Formula & Space group & Functional & Remark & Incompressibility [GPa] \\
\hline
ZnWN2 & P63/mmc, No. 194 & r2SCAN & - & 289 \\
MoCo3Si5 & P3m1, No. 156 & r2SCAN & - & 202 \\
Rh2Cu3Pt3 & C222 & PBEsol & - & 242 \\
W3Pt & Pm-3n & PBEsol & - & 324 \\
SnGeSi4N8 & Pm, No. 6 & GFN1-xTB (tight binding) & - & 142 \\
VPd5Si & P4/mmm & PET-OMat-S (machine-learned potential) & - & 171 \\
AgCu4Sn & F-43m, No. 216 & PBEsol & - & 130 \\
Ba2CoOsO6 & Fm-3m, No. 225 & MACE-MPA-0 (machine-learned potential) & not the ground state & 105 \\
Nb3Se4 & P63/m, No. 176 & PET-OMat-S (machine-learned potential) & - & 74 \\
Cu3IrIn8 & Pm-3m, No. 221 & optB88-vdW & - & 68 \\
PdSi & C2/m, No. 12 & PET-OMAD-S (machine-learned potential) & - & 154 \\
CH4N2Te & P21/c, No. 14 & HSE06+D3(BJ) & - & 12 \\